Calculated properties

formula; space group; system; method; result
orthorhombic KAuS; Ccc2; temperature: 300; HSE; "phonon thermal conductivity in the direction of highest conductivity at 300 K from HSE06 Boltzmann transport calculations 0.98 W/mK; κL,avg (300 K, isotopically pure, BTE, HSE06) 0.81 W/mK; 4-phonon scattering normalised by total scattering for heat-transporting modes at 300 K (phonon Boltzmann equation, HSE06 hybrid DFT) 15.0 %; Λ50 at 300 K (phonon BTE, HSE06) 19.3 nm; κ_lat (a axis, 300 K, HSE06 BTE) 0.72 W/mK; lattice thermal conductivity along the b axis at 300 K from the Boltzmann transport equation with HSE06 0.98 W/mK"
tetragonal GeSi4O2S4; I-4m2; -; r²SCAN; bulk modulus B 42 GPa